DFT results

BiAsTe<sub>3</sub> (space group P2<sub>1</sub>/m) by r²SCAN+rVV10 → energy of formation -0.08 eV per atom
HfZr<sub>5</sub>N<sub>6</sub> (space group C2/m) by DFT (r2SCAN) → energy of formation -1.93 eV per atom
Ac2Sb3O9H3 (space group Pnma) by DFT (r2SCAN) → energy of formation -1.74 eV per atom
Nb<sub>5</sub>N<sub>6</sub> (space group P6<sub>3</sub>/mcm) by DFT (r2SCAN) → energy of formation -1.28 eV per atom
YPdAg<sub>2</sub> (space group Pmmn) by DFT (r2SCAN) → energy of formation -0.49 eV per atom
Pd<sub>5</sub>B (space group P2<sub>1</sub>/c) by revTPSS → energy of formation -0.21 eV per atom
CdSiAsP (space group I2<sub>1</sub>2<sub>1</sub>2<sub>1</sub>) by DFT (r2SCAN) → energy of formation -0.24 eV per atom
Ti2Ta3B6 (space group Amm2) by DFT (r2SCAN) → energy of formation -0.96 eV per atom
BiAuS<sub>2</sub> (space group P2<sub>1</sub>/m) by r²SCAN+rVV10 → energy of formation -0.22 eV per atom
AgCu<sub>2</sub>SbTe<sub>4</sub> (space group I-42m) by r²SCAN+rVV10 → energy of formation -0.05 eV per atom
Sc<sub>3</sub>Co<sub>2</sub>Ga<sub>9</sub> (space group Immm) by DFT (r2SCAN) → energy of formation -0.48 eV per atom
TaS (space group P63/mmc) by r²SCAN+rVV10 → energy of formation -0.84 eV per atom
LuVO3 (space group Pnma) by r²SCANh → energy of formation -3.38 eV per atom
LiAu<sub>5</sub>Zn<sub>2</sub> (space group Pbam) by DFT (r2SCAN) → energy of formation -0.28 eV per atom
GaS<sub>2</sub> (space group P-1) by HSE06+D3 → energy of formation -0.56 eV per atom
Dy<sub>5</sub>Hg<sub>2</sub>Bi (space group I4/mcm) by DFT (r2SCAN) → energy of formation -0.62 eV per atom
Ba<sub>2</sub>CoO<sub>4</sub> (space group Pnma) by DFT (r2SCAN) → energy of formation -2.29 eV per atom
Pb7InZr8O24 (space group P1) by B3LYP → energy of formation -2.69 eV per atom
Zr2PSe2 (space group R-3m) by r²SCAN+D4 → energy of formation -1.57 eV per atom
Li<sub>2</sub>Ti<sub>4</sub>O<sub>7</sub>(OH) (space group Pc) by DFT (r2SCAN) → energy of formation -2.79 eV per atom
Sc3FeSi3 (space group C2/m) by DFT (r2SCAN) → energy of formation -0.76 eV per atom
Sc<sub>2</sub>Hf<sub>3</sub>N<sub>4</sub> (space group Immm) by DFT (r2SCAN) → energy of formation -1.84 eV per atom
MoNiSi (space group Pnma) by DFT (r2SCAN) → energy of formation -0.48 eV per atom
ThSc2Co (space group Pnma) by r²SCAN+rVV10 → energy of formation -0.13 eV per atom